Simulation summary

Q: What does r2SCAN give for monoclinic Sc$_{3}$YO$_{6}$ (P2$_{1}$/m)?
A: The one-dimensional root-mean-square displacement of oxygen at 0 K is 5.3 pm, the one-dimensional root-mean-square displacement of oxygen at 300 K is 7.0 pm, the one-dimensional root-mean-square displacement of scandium at 0 K is 4.0 pm, the one-dimensional root-mean-square displacement of scandium at 300 K is 6.3 pm, the one-dimensional root-mean-square displacement of yttrium at 0 K is 3.4 pm and the one-dimensional root-mean-square displacement of yttrium at 300 K is 6.1 pm.